| formula | symmetry | functional | interband ε2 (3 eV) | interband ε2 (5 eV) |
|---|---|---|---|---|
| Mg3Pd4Ga7 | #12 | DFT-r2SCAN | 14 | 6.3 |
| IrPtGe | F-43m | DFT-r2SCAN | 7.7 | 8.9 |